[r2SCAN meta-GGA] AgBO2 (space group Cc): Ag phonon band center = 104 1/cm, B phonon band center = 894 1/cm, O phonon band center = 521 1/cm
[r2SCAN+rVV10] Cs3InS3 (space group C2/m, No. 12): Cs phonon band center = 56 1/cm, In phonon band center = 129 1/cm, S phonon band center = 189 1/cm
[r2SCAN meta-GGA] H-LaBO3 (space group P21/m, No. 11): La phonon band center = 132 1/cm, B phonon band center = 907 1/cm, O phonon band center = 456 1/cm
[r2SCAN+U] BaMnAsO6 (space group P312, No. 149): Ba phonon band center = 88 1/cm, Mn phonon band center = 309 1/cm, As phonon band center = 251 1/cm, O phonon band center = 439 1/cm
[r2SCAN meta-GGA] NiAlS2 (space group I212121): mean vibrational frequency = 259 1/cm, θ_D (from mean phonon frequency) = 497 K, largest gap in the phonon spectrum = 52 1/cm, ZPVE = 48.2 meV per atom, specific heat at constant volume at 298 K = 0.572 kJ/(kg K)
[r2SCAN+rVV10] Ba2ScAlTe5 (space group Cmc21, No. 36): Ba phonon band center = 82 1/cm, Sc phonon band center = 173 1/cm, Al phonon band center = 268 1/cm, Te phonon band center = 94 1/cm
[r2SCAN meta-GGA] La2AlN3 (space group C2/c, No. 15): La phonon band center = 127 1/cm, Al phonon band center = 433 1/cm, N phonon band center = 424 1/cm
[r2SCAN meta-GGA] NZP-type KZr2(AsO4)3: K phonon band center = 103 1/cm, Zr phonon band center = 231 1/cm, As phonon band center = 344 1/cm, O phonon band center = 444 1/cm
[r2SCAN meta-GGA] ZrFeRhAl (space group F-43m, No. 216): Zr phonon band center = 199 1/cm, Fe phonon band center = 205 1/cm, Rh phonon band center = 169 1/cm, Al phonon band center = 281 1/cm
[r2SCAN+rVV10] Ta2PdSe2S4 (space group C2/m, No. 12): mean vibrational frequency = 212 1/cm, θ_D (from mean phonon frequency) = 408 K, largest gap in the phonon spectrum = 0 1/cm, ZPVE = 39.5 meV per atom, specific heat at constant volume at 298 K = 0.269 kJ/(kg K)
[r2SCAN meta-GGA] BaNp(PO4)2 (space group C2/c, No. 15): Ba phonon band center = 80 1/cm, Np phonon band center = 121 1/cm, P phonon band center = 636 1/cm, O phonon band center = 495 1/cm
[r2SCAN meta-GGA] anti-CdI2-type Ti2O (space group P-3m1, No. 164): Ti phonon band center = 258 1/cm, O phonon band center = 418 1/cm
[r2SCAN+U] MgCoTeO6 (space group P-31c, No. 163): Mg phonon band center = 267 1/cm, Co phonon band center = 347 1/cm, Te phonon band center = 243 1/cm, O phonon band center = 488 1/cm
[r2SCAN meta-GGA] Na2BeSe2 (space group Ibam, No. 72): Na phonon band center = 146 1/cm, Be phonon band center = 424 1/cm, Se phonon band center = 127 1/cm
[r2SCAN+U] MgMoF6 (space group R-3, No. 148): Mg phonon band center = 336 1/cm, Mo phonon band center = 264 1/cm, F phonon band center = 290 1/cm
[r2SCAN+rVV10] NaBa3TaS6 (space group R-3c): Na phonon band center = 159 1/cm, Ba phonon band center = 89 1/cm, Ta phonon band center = 111 1/cm, S phonon band center = 217 1/cm
[r2SCAN meta-GGA] AgInZrS4 (space group Imma, No. 74): Ag phonon band center = 79 1/cm, In phonon band center = 106 1/cm, Zr phonon band center = 135 1/cm, S phonon band center = 238 1/cm
[r2SCAN+rVV10] PtSeS (space group P3m1): Pt phonon band center = 149 1/cm, Se phonon band center = 188 1/cm, S phonon band center = 285 1/cm
[r2SCAN meta-GGA] Ca4TbO(BO3)3 (space group Cm): Ca phonon band center = 226 1/cm, Tb phonon band center = 131 1/cm, B phonon band center = 903 1/cm, O phonon band center = 461 1/cm
[r2SCAN meta-GGA] CaSe2 (space group I4/mcm, No. 140): Ca phonon band center = 162 1/cm, Se phonon band center = 133 1/cm
[r2SCAN meta-GGA] Na2LiAlF6 (space group P21/c, No. 14): Na phonon band center = 184 1/cm, Li phonon band center = 349 1/cm, Al phonon band center = 472 1/cm, F phonon band center = 311 1/cm
[r2SCAN meta-GGA] double perovskite Sr2AlTaO6: Sr phonon band center = 135 1/cm, Al phonon band center = 409 1/cm, Ta phonon band center = 194 1/cm, O phonon band center = 438 1/cm
[r2SCAN+U] MnF3 (space group C2/c): Mn phonon band center = 301 1/cm, F phonon band center = 291 1/cm
[r2SCAN+U] Ca5VO6 (space group C2/m, No. 12): Ca phonon band center = 250 1/cm, V phonon band center = 212 1/cm, O phonon band center = 365 1/cm
[r2SCAN meta-GGA] Cu2Mg11O13 (space group C2/m, No. 12): Cu phonon band center = 204 1/cm, Mg phonon band center = 346 1/cm, O phonon band center = 437 1/cm
[r2SCAN+rVV10] Pb2Cu3O2(NO3)2(SeO3)2 (space group Cmc21, No. 36): Pb phonon band center = 79 1/cm, Cu phonon band center = 215 1/cm, N phonon band center = 917 1/cm, Se phonon band center = 266 1/cm, O phonon band center = 446 1/cm
[r2SCAN meta-GGA] BiAl2SbO8 (space group Cmmm, No. 65): Bi phonon band center = 167 1/cm, Al phonon band center = 378 1/cm, Sb phonon band center = 246 1/cm, O phonon band center = 484 1/cm
[r2SCAN+rVV10] BiScSe3 (space group P21/m): Bi phonon band center = 75 1/cm, Sc phonon band center = 192 1/cm, Se phonon band center = 131 1/cm
[r2SCAN meta-GGA] LuBiO2 (space group R-3m, No. 166): Lu phonon band center = 128 1/cm, Bi phonon band center = 74 1/cm, O phonon band center = 378 1/cm
[r2SCAN meta-GGA] Tl2Au4S3 (space group Pmmn, No. 59): Tl phonon band center = 42 1/cm, Au phonon band center = 78 1/cm, S phonon band center = 275 1/cm
[r2SCAN meta-GGA] LiHoGe (space group P-62m, No. 189): mean vibrational frequency = 202 1/cm, θ_D (from mean phonon frequency) = 388 K, largest gap in the phonon spectrum = 115 1/cm, ZPVE = 37.6 meV per atom, specific heat at constant volume at 298 K = 0.277 kJ/(kg K)
[r2SCAN meta-GGA] MgTiRhAl (space group F-43m, No. 216): Mg phonon band center = 291 1/cm, Ti phonon band center = 238 1/cm, Rh phonon band center = 141 1/cm, Al phonon band center = 281 1/cm